[PBEsol against the same mixture] LaYGe3 (C2221), compare: mixture: formation energy with respect to competing phases (PBEsol) = 51 meV/atom
[PBEsol against the same mixture] rhombohedral B2CTi2 (R-3m), compare: mixture: formation energy with respect to competing phases (PBEsol) = 1 meV/atom
[PBEsol against the same mixture] hexagonal B2LaRu3 (P6/mmm), compare: mixture: formation energy with respect to competing phases (PBEsol) = 2 meV/atom
[PBEsol against the same mixture] monoclinic Be4MgSe4Te (P21), compare: mixture: formation energy with respect to competing phases (PBEsol) = 42 meV/atom
[PBEsol against the same mixture] tetragonal Ta8TeTi (P4/nmm), compare: mixture: formation energy with respect to competing phases (PBEsol) = 14 meV/atom
[PBEsol against the same mixture] orthorhombic K3Lu7Na2O13 (Pmn21), compare: mixture: formation energy with respect to competing phases (PBEsol) = 31 meV/atom
[PBEsol against the same mixture] tetragonal ordered Sr0.5Ca0.5F2 (P4/mmm), compare: mixture: formation energy with respect to competing phases (PBEsol) = 15 meV/atom
[PBEsol against the same mixture] rhombohedral CuS6Zr3 (R-3), compare: mixture: formation energy with respect to competing phases (PBEsol) = 26 meV/atom
[PBEsol against the same mixture] SrCoOSe (P63mc), compare: mixture: formation energy with respect to competing phases (PBEsol) = 52 meV/atom
[PBEsol against the same mixture] orthorhombic BeO4ScY (Pnma), compare: mixture: formation energy with respect to competing phases (PBEsol) = 25 meV/atom
[PBEsol against the same mixture] Li4In (R-3m), compare: mixture: formation energy with respect to competing phases (PBEsol) = 4 meV/atom
[PBEsol against the same mixture] monoclinic BaKNbO4 (C2/m), compare: mixture: formation energy with respect to competing phases (PBEsol) = 27 meV/atom